Simulation summary

- InAl2P2Sb (space group Imm2): N12 volume per atom 24.0 Å³/atom
- SnBi$_4$S$_7$ (space group P$\bar{3}$m1, No. 164), under uniaxial strain of +1.2% in the [11$\bar{2}$0] direction: rVV10 volume per atom 26.7 Å³/atom